First-principles data

[r²SCAN ΔSCF] monoclinic HfZrO4 [Pc, #7], platinum atom occupying a hafnium lattice site (Pt_Hf), polar orthorhombic phase, Hf and Zr in alternate (001) planes, charge -2, atom: O with 2 Zr at 2.06 to 2.10 Å and 1 Hf at 2.14 Å, 2.9 Å from the defect (remark: such values missed their lab check): oxygen 1s core-electron binding energy minus its value at the same site in the defect-free lattice = -1.06 eV, O 1s XPS chemical shift vs. the mean of all oxygen sites in the defect-free crystal = -0.84 eV, initial-state contribution to the O 1s core-level shift relative to the same site in the perfect crystal = -0.90 eV, final-state contribution to the O 1s core-level shift relative to the same site in the perfect crystal = -0.16 eV
[HSE06 ΔSCF] all-amorphous Al2O3-on-In3GaZn2O8 stack, O atom (bonded to 3 Al at 1.77 to 1.97 Å; 2.8 Å from the defect's centre; 2.6 Å into the amorphous Al2O3 from the interface) at an O vacancy (charge 0; 4.2 Å into the amorphous Al2O3 from the interface) in a stack (remark: atoms' shifts narrowly missed their lab check; one small model of the interface): O 1s core-level shift relative to the same atom in the defect-free structure = 1.24 eV